Simulation summary

| Formula | Space group | Functional | Remark | Magnetic moment per atom [μB per atom] |
|---|---|---|---|---|
| LiCdFeF6 | P-31c, trigonal | hybrid DFT (HSE06) | the magnetic order is undecided | 0.00 |
| Lu2Co3Ru | P6_3/mmc, hexagonal | DFT (r2SCAN) | - | 0.73 |
| SrCaSi | Pnma, orthorhombic | DFT (r2SCAN) | - | 0.00 |
| NaCl-type ThS | - | DFT (r2SCAN) | - | 0.00 |
| alpha-LiAlO2 | R-3m | DFT (r2SCAN) | - | 0.00 |
| CsK2Au7 | Amm2 | DFT (r2SCAN) | - | 0.00 |
| CaCoSi2 | P2_1/m, monoclinic | DFT (r2SCAN) | - | 0.00 |
| Ca3Mn2Ge3O12 garnet | I4_1/a, tetragonal | r²SCAN+U | - | 0.00 |
| VCo2Pt | R-3m, rhombohedral | DFT (r2SCAN) | - | 0.28 |
| Ba4SbAsO | I4mm | r²SCAN+rVV10 | - | 0.00 |
| Sc5MgCo4 | P4/mmm, tetragonal | DFT (r2SCAN) | - | 0.14 |
| VNiAs | Pnma, orthorhombic | DFT (PBEsol) | - | 0.00 |
| CoTi2S4 | C2/m | DFT (r2SCAN) | - | 0.00 |
| akimotoite (MgSiO3) | R-3 | DFT (r2SCAN) | - | 0.00 |
| Mn3Nb6O11 | P-3m1, trigonal | DFT (r2SCAN) | - | 0.00 |
| InTi4N3 | P63/mmc | DFT (r2SCAN) | - | 0.00 |
| BaPdS2 | Cmcm | DFT (r2SCAN) | - | 0.00 |
| Ag2HfTeO6 | R3, rhombohedral | DFT (r2SCAN) | - | 0.00 |
| SrMnO3 | Pm-3m | r²SCAN+U | - | 0.00 |
| AgAsO3 | C2/m, monoclinic | DFT (r2SCAN) | - | 0.00 |
| Ti5NbO12 | C2/m | DFT (r2SCAN) | the magnetic order is undecided | 0.05 |
| Ti2ReB2 | P4/mbm, tetragonal | DFT (r2SCAN) | - | 0.00 |
| KCu2NbS4 | Ama2, orthorhombic | r²SCANh | - | 0.00 |
| Sr2FeTaO6 | P21/c | r²SCAN+U | - | 0.00 |